| Compound | Space group | System | Functional | Result |
|---|---|---|---|---|
| tetragonal HfZrCu$_2$Sn$_4$ | P4mm | neutral antisite Zr on the Cu sublattice, simulation box of 32 atoms | HSE06 | density of states within about 0.4 eV of the Fermi energy 0.330 states/eV per atom |
| tetragonal SmRu$_2$P$_2$ | I4/mmm | S substituting for P, S doping level: 25% | HISS | net spin magnetic moment per cell 12.18 μB; maximum site-projected spin moment 5.887 μB |